Simulation summary

| formula | case | method | remark | result |
|---|---|---|---|---|
| Q³ α-cristobalite SiO2(101) surface (4.9 SiOH nm⁻²) | band of the bend of OH bonded to Si (mixed with the Si-O stretch of OH bonded to Si; motion of the slab's own bonds; the higher in wavenumber of 2 such; one mode per cell) at the reacting site after the step Mo(CO)6 → Mo(CO)5* + CO, computational cell 1.6 nm² in area | r2SCAN+rVV10 | not checked against measurements; the product may have lower forms | absolute IR intensity A per cell (E-field perpendicular to the surface) 26 km/mol |
| OH–Si(111) with one OH on every atop site | band of the Si-O stretch of OH bonded to Si (5 modes per cell) at the reacting site before the step O-H* + SiMe3(NMe2) → O-SiMe3* + HNMe2, computational cell 1.2 nm² in area | DFT-PBEsol | not checked against measurements; an idealized termination; rough, from few k-points | in-plane IR intensity per cell (x + y) 59 km/mol |